Task: estimate the HSE06 ΔSCF on r2SCAN+rVV10 geometries result for an F atom (in F3S, which has no bond to the surface; bonded to S; F-S 1.58 Å) of reacted SF6 (split into F3S (with no bond to the surface), F (on In), F (on As) and F (on Ga)) on clean In0.5Ga0.5As(110) (areal coverage of 0.69 per square nanometer) (remark: its lab check passed, but had no case like this; the alloy is an ordered stand-in; other products may be lower; less sure, as electrons probably drifted into a level that the hole pulls down).
Answer: F 1s binding energy (referenced to the vacuum level of the adsorbate-free surface, calibrated to one measured line) 692.81 eV

Task: estimate the HSE06 ΔSCF on r2SCAN+rVV10 geometries result for a surface F atom (bonded to Al; 0.1 Å below the adsorbate-free surface's top heavy atom; F-Al 1.66 Å; one of 4 alike) beside intact adsorbed aniline on (0001)-oriented AlN with three-quarters of a monolayer of fluorine atoms, referenced to the topmost aluminum layer (areal coverage of 1.00 per square nanometer) (remark: its lab check passed, but had no case like this; the slab has an unscreened polarization field; the slab's own field lowers the top's lines by roughly 0.55 eV against the substrate's; a bond of the surface opens).
Answer: F 1s binding energy (referenced to the vacuum level of the adsorbate-free surface, calibrated to one measured line) 690.27 eV